Computed values

Ca₅Al₄ in C2/m, point defect Si_Al (next to 1 Al), 1 of 16 replaced by LDA -> density of states within about 0.4 eV of the Fermi level 0.730 states/eV per atom
CaZn in R3̄m, point defect Al_Zn, 1 of 14 replaced by HSE06 -> density of states within about 0.4 eV of the Fermi level 0.593 states/eV per atom
Ta₃W₃Mo₂ in Amm2 by PBEsol -> density of states within about 0.4 eV of the Fermi level 0.557 states/eV per atom
Rb₂NbCl₆ in Fm3̄m, point defect O_Cl, 1 of 24 replaced by r²SCAN -> density of states within about 0.4 eV of the Fermi level 0.691 states/eV per atom
Ca₂Ir₃PdGe₄ in P4̄m2, neutral point defect Oᵢ, simulation box of 30 atoms by HSE06 -> density of states within about 0.4 eV of the Fermi level 0.370 states/eV per atom
NiAu2Zn3 in P4/mmm by r²SCAN -> density of states within about 0.4 eV of the Fermi level 0.336 states/eV per atom
SrMg6Ge2 in P4/mmm, Zn substituting for Ge, 1 in 8 by PBEsol -> density of states within about 0.4 eV of the Fermi level 0.346 states/eV per atom
Rh₂Si in Pnma, point defect Ga_Si, 1 of 8 replaced by PBEsol -> density of states within about 0.4 eV of the Fermi level 0.663 states/eV per atom
CsCl-type TiRu by MS-PBEl -> density of states within about 0.4 eV of the Fermi level 0.243 states/eV per atom
Ca₂Mg₁₀AlIn₂Ga in C2 by LDA (remark: doubtful) -> density of states within about 0.4 eV of the Fermi level 0.345 states/eV per atom
Ru, point defect Cu_Ru, 6.25% Cu-doped, under +1.6% (0001) epitaxial strain by r²SCAN -> density of states within about 0.4 eV of the Fermi level 0.924 states/eV per atom
Pd₂In in Pnma, point defect Ni_Pd (site 1 of 2), 1 of 16 replaced by r²SCAN -> density of states within about 0.4 eV of the Fermi level 0.400 states/eV per atom
TiMo₃S₆Se₂ in Pmm2 by vdW-DF-cx -> density of states within about 0.4 eV of the Fermi level 0.380 states/eV per atom
PtNi₂Cu₃Al₆ in Fmm2, point defect Fe_Cu (next to 8 Al, 4 Cu and 2 Ni), 1 of 6 replaced by HSEsol -> density of states within about 0.4 eV of the Fermi level 0.212 states/eV per atom, spin polarisation near the Fermi level -7.94 %, net spin moment of the cell 2.051 μB, largest spin moment on one atom 2.040 μB
PtPd3Sb in C2/m by r²SCAN -> density of states within about 0.4 eV of the Fermi level 0.591 states/eV per atom
Pt3Ni5 in C2/m by HSE03 (remark: doubtful: the cells may be in different spin or electronic states, so their differences needn't come from the stated change) -> density of states within about 0.4 eV of the Fermi level 0.380 states/eV per atom, spin polarisation near the Fermi level -26.96 %, largest spin moment on one atom 1.173 μB
YCo₂AlC in Cmcm by HSE06 -> density of states within about 0.4 eV of the Fermi level 0.370 states/eV per atom
Hf₃Zr₃Ti₂N₈ in Cm, neutral point defect V_N (next to 2 Hf, 2 Ti and 2 Zr), simulation box of 48 atoms by WC -> density of states within about 0.4 eV of the Fermi level 0.370 states/eV per atom
Ta₂MoAlN₂ in P4/nmm, neutral point defect Cᵢ, simulation box of 48 atoms by MS1 -> density of states within about 0.4 eV of the Fermi level 0.318 states/eV per atom
Y6Pt13Ga4 in Im-3m, Zn substituting for Pt (next to 6 Y), 1 in 26 by PBEsol -> density of states within about 0.4 eV of the Fermi level 0.423 states/eV per atom
Hf2TiSe4Te2 in C2/m, La substituting for Hf, 1 in 6 by rVV10 -> density of states within about 0.4 eV of the Fermi level 0.339 states/eV per atom
LiNi₂P₂ in I4/mmm, neutral point defect V_Ni, simulation box of 25 atoms by LDA -> density of states within about 0.4 eV of the Fermi level 0.512 states/eV per atom
NbMoCo8Al2 in P3m1 by PBEsol -> density of states within about 0.4 eV of the Fermi level 1.313 states/eV per atom, spin polarisation near the Fermi level -7.18 %, largest spin moment on one atom 0.711 μB
TiNi2 in Fmmm by r²SCAN -> density of states within about 0.4 eV of the Fermi level 0.873 states/eV per atom